Simulation summary

With PBE+D3(BJ), we obtain for a neutral Se vacancy (site 1 of 4) in NbMoSe4 (P-3m1) (36-atom cell) a mean outward shift of the defect site's first shell of neighbours of 0.136 Å and a largest shift of a host atom of 0.235 Å.
Calculations on the (11-20) surface of Ba2PtAuAs2 (P-6m2) (8.8 Å film) with GGA-PBE (remark: doubtful: it includes the strain energy of another functional's geometry) yield a surface energy of 0.64 J/m2.
Calculations on the (11-20) surface of Cd2SSe (No. 156) (t_film = 8.4 Å) with DFT-LDA yield an electron affinity of 4.58 eV.
Calculations on the neutral zirconium self-interstitial in ZrO2 (No. 137) (zirconium-rich, 24 atoms/cell) with r2SCAN meta-GGA yield a formation energy of 3.40 eV.